{"compound": "barium-doped HfO2, monoclinic P21/c polymorph, 6.25% cation-site substitution, 3.12% of O sites vacant as compensation", "system": "lattice-matched to the polar phase's (001) plane under 0% biaxial strain, own minimum-energy orientation, cation disorder from a single Hf30Ba2O62 SQS", "method": "r²SCAN", "remark": "not checked against measurements", "calculated band gap (counting any defect levels) [eV]": 4.0}
{"compound": "Sc-doped tetragonal (P42/nmc) ZrO2 with Sc on 18.8% of cation sites and compensating vacancies on 4.69% of O sites", "system": "fully relaxed Zr26Sc6O61 supercell, one special quasi-random structure", "method": "r²SCAN", "remark": "not checked against measurements", "calculated band gap (counting any defect levels) [eV]": 4.4}
{"compound": "tetragonal (P42/nmc) ZrO2 with La on 6.25% of the cation sites and compensating vacancies on 1.56% of the O sites", "system": "clamped to the polar phase's (001) plane at -1% biaxial strain, in its own lowest orientation, one quasi-random Zr30La2O63 cell", "method": "HSE06 on r2SCAN+rVV10 geometries", "remark": "not checked against measurements", "calculated band gap (counting any defect levels) [eV]": 5.5}
{"compound": "polar o-ZrO2 with 6.25% of the cations replaced by Al and 1.56% of the O sites left vacant as compensation", "system": "(001) thin film under -2% biaxial strain, one quasirandom Zr30Al2O63 supercell", "method": "HSE06 on r2SCAN+rVV10 geometries", "remark": "not checked against measurements", "calculated band gap (counting any defect levels) [eV]": 5.2}
{"compound": "polar o-Hf0.5Zr0.5O2 with 12.5% of the cations replaced by La and 3.12% of the O sites left vacant as compensation", "system": "(111) thin film under 0% biaxial strain, one quasirandom Hf14Zr14La4O62 supercell", "method": "HSE06 on r2SCAN+rVV10 geometries", "remark": "not checked against measurements", "calculated band gap (counting any defect levels) [eV]": 5.3}
{"compound": "Sr-doped antipolar orthorhombic Pbca ZrO2 with 6.25% Sr on the cation sites and 3.12% charge-compensating O vacancies on the O sites", "system": "fully relaxed Zr30Sr2O62 supercell, one special quasi-random structure", "method": "HSE06 on r2SCAN+rVV10 geometries", "remark": "not checked against measurements", "calculated band gap (counting any defect levels) [eV]": 5.3}
{"compound": "indium-doped Hf0.5Zr0.5O2, monoclinic P21/c polymorph, 18.8% cation-site substitution, 4.69% of O sites vacant as compensation", "system": "fully relaxed Hf13Zr13In6O61 supercell, one special quasi-random structure", "method": "GGA-PBEsol", "remark": "not checked against measurements", "calculated band gap (counting any defect levels) [eV]": 3.4}
{"compound": "Ca3Sn2O7", "space_group": "Cmc21", "method": "DD-PBE0 on r2SCAN+rVV10 geometries", "calculated band gap [eV]": 5.2}
{"compound": "erbium-doped GaN, hexagonal BN-like polymorph with planarity enforced, 50% cation-site doping", "system": "fully relaxed Ga24Er24N48 supercell, one special quasi-random structure", "method": "LDA", "remark": "the same calculation in HSE06 missed its lab check; 4f levels left out", "calculated band gap (counting any defect levels) [eV]": 1.2}
{"compound": "wurtzite AlN co-doped with Mg (4.17% of cation sites) and Zr (4.17% of cation sites)", "system": "fully relaxed Al44Mg2Zr2N48 supercell, one special quasi-random structure", "method": "HSE06 on r2SCAN+rVV10 geometries", "remark": "this method missed its lab check", "calculated band gap (counting any defect levels) [eV]": 5.0}
{"compound": "3-layer stack of BN in Ab Bc Cb stacking", "system": "stacking notation starts at the bottom, capitals mark anions", "method": "HSE06 on r2SCAN+rVV10 geometries", "remark": "not checked against measurements", "calculated band gap [eV]": 5.6}
{"compound": "aluminum-doped HfO2, monoclinic P21/c polymorph, 6.25% cation-site substitution, 1.56% of O sites vacant as compensation", "system": "fully relaxed Hf30Al2O63 supercell, one special quasi-random structure", "method": "HSE", "remark": "not checked against measurements", "calculated band gap (counting any defect levels) [eV]": 5.7}
{"compound": "layered hexagonal (held flat) GaN with Sc on 33.3% of the cation sites", "system": "stress-free, one quasi-random Ga32Sc16N48 cell", "method": "GGA-PBEsol", "remark": "the same calculation in HSE06 missed its lab check", "calculated band gap (counting any defect levels) [eV]": 1.7}
{"compound": "8-layer 3R-WSe2 (AbA BcB CaC AbA BcB CaC AbA BcB)", "system": "stacking notation starts at the bottom, capitals mark anions", "method": "r2SCAN+rVV10", "remark": "not checked against measurements", "calculated band gap [eV]": 1.1}
{"compound": "perovskite SrTiO3:Hf (1 Hf_Ti per 4 f.u.)", "system": "P1, fully optimized at zero pressure", "method": "DD-PBE0 on r2SCAN+rVV10 geometries", "remark": "not checked against measurements; its symmetry isn't settled", "calculated band gap [eV]": 3.7}
{"compound": "wurtzite GaN with Lu on 41.7% of the cation sites", "system": "stress-free, one quasi-random Ga28Lu20N48 cell", "method": "HSE", "remark": "this method missed its lab check", "calculated band gap (counting any defect levels) [eV]": 3.1}
{"compound": "zinc-blende-type AlN alloyed with Lu at a cation fraction of 50%", "system": "fully relaxed Al24Lu24N48 supercell, one special quasi-random structure", "method": "HSE06 on r2SCAN+rVV10 geometries", "remark": "this method missed its lab check", "calculated band gap (counting any defect levels) [eV]": 3.7}
{"compound": "wurtzite ZnO with Se on 8.33% of the anion sites", "system": "stress-free, Zn48O44Se4 cell", "method": "HSE", "remark": "this method missed its lab check", "calculated band gap (counting any defect levels) [eV]": 2.2}
{"compound": "rock salt GaN with Be on 4.17% of the cation sites and O on 4.17% of the anion sites", "system": "stress-free, one quasi-random Ga46Be2N46O2 cell", "method": "HSE06 on r2SCAN+rVV10 geometries", "remark": "this method missed its lab check", "calculated band gap (counting any defect levels) [eV]": 2.1}
{"compound": "m-phase Hf0.5Zr0.5O2 (P21/c) containing calcium at 6.25% and tungsten at 6.25% of all cations", "system": "fully relaxed Hf14Zr14Ca2W2O64 supercell, one special quasi-random structure", "method": "HSE", "remark": "not checked against measurements", "calculated band gap (counting any defect levels) [eV]": 4.0}
{"compound": "SnSe2 (top)/HfSe2 (bottom) bilayer with antiparallel alignment and AbC BaC stacking", "system": "anion positions in capital letters, lowest plane first, strained to remove the lattice mismatch", "method": "LDA", "remark": "not checked against measurements", "calculated band gap [eV]": 0.3}
{"compound": "polar Pca2₁ phase of HfO2 doped with N on 3.12% of anion sites and compensated by vacancies on 1.56% of O sites", "system": "Hf32O61N2 cell, film with (111) orientation at -2% equibiaxial strain", "method": "HSE06 on r2SCAN+rVV10 geometries", "remark": "not checked against measurements", "calculated band gap (counting any defect levels) [eV]": 4.8}
{"compound": "Pca2₁ HfO2 with 6.25% Ce on the cation sites", "system": "(001) thin film, in-plane biaxial strain -2%, one Hf30Ce2O64 quasirandom supercell, homogeneous ferroelectric switching along the Pbcm path in which O²⁻ penetrates the cation planes", "method": "HSE06 on r2SCAN+rVV10 geometries", "calculated band gap (at the transition state) [eV]": 4.0}
{"compound": "rocksalt-structured AlN with substitutional Ga at a cation fraction of 83.3%", "system": "fully relaxed Ga40Al8N48 supercell, one special quasi-random structure", "method": "r2SCAN+rVV10", "remark": "the same calculation in HSE06 missed its lab check", "calculated band gap (counting any defect levels) [eV]": 1.6}
{"compound": "wurtzite Al0.67Sc0.33N with Ga on 8.33% of the cation sites", "system": "(0001) film at -3% biaxial strain, one quasi-random Al28Sc16Ga4N48 cell", "method": "r2SCAN+rVV10", "remark": "the same calculation in HSE06 missed its lab check", "calculated band gap (counting any defect levels) [eV]": 3.9}
{"compound": "Al-doped antipolar orthorhombic Pbca HfO2 with 6.25% Al on the cation sites and 1.56% charge-compensating O vacancies on the O sites", "system": "lattice-matched to the polar phase's (001) plane under 0% biaxial strain, own minimum-energy orientation, cation disorder from a single Hf30Al2O63 SQS", "method": "GGA-PBEsol", "remark": "not checked against measurements", "calculated band gap (counting any defect levels) [eV]": 3.8}
{"compound": "tetragonal (P42/nmc) HfO2 with Y on 6.25% of the cation sites and compensating vacancies on 1.56% of the O sites", "system": "clamped to the polar phase's (001) plane at +2% biaxial strain, in its own lowest orientation, one quasi-random Hf30Y2O63 cell", "method": "HSE06 on r2SCAN+rVV10 geometries", "remark": "not checked against measurements; the tetragonal cell is distorted, and is tetragonal only on average", "calculated band gap (counting any defect levels) [eV]": 6.0}
{"compound": "monoclinic (P21/c) ZrO2 with Sc on 3.12% of the cation sites and Nb on 3.12% of the cation sites", "system": "stress-free, one quasi-random Zr30ScNbO64 cell", "method": "HSE", "remark": "not checked against measurements", "calculated band gap (counting any defect levels) [eV]": 4.6}
{"compound": "chromium-doped Hf0.5Zr0.5O2, monoclinic P21/c polymorph, 12.5% cation-site substitution, 3.12% of O sites vacant as compensation", "system": "fully relaxed Hf14Zr14Cr4O62 supercell, one special quasi-random structure", "method": "HSE", "remark": "not checked against measurements", "calculated band gap (counting any defect levels) [eV]": 3.8}
{"compound": "antipolar orthorhombic (Pbca) HfO2 with Sc on 12.5% of the cation sites and Ta on 12.5% of the cation sites", "system": "stress-free, one quasi-random Hf24Sc4Ta4O64 cell", "method": "HSE06 on r2SCAN+rVV10 geometries", "remark": "not checked against measurements", "calculated band gap (counting any defect levels) [eV]": 5.2}
{"compound": "wurtzite GaN doped with 29.2% Sc on the cation sites", "system": "stress-free, one Ga34Sc14N48 SQS, most favourable unconstrained ferroelectric reversal path identified in a cell of 48 f.u.", "method": "HSE06 on r2SCAN+rVV10 geometries", "calculated band gap (at the transition state) [eV]": 3.4}
{"compound": "wurtzite GaN doped with 8.33% Gd on the cation sites", "system": "(0001) thin film under -2% biaxial strain, one quasirandom Ga44Gd4N48 supercell", "method": "HSE06 on r2SCAN+rVV10 geometries", "remark": "this method missed its lab check; 4f levels left out", "calculated band gap (counting any defect levels) [eV]": 3.3}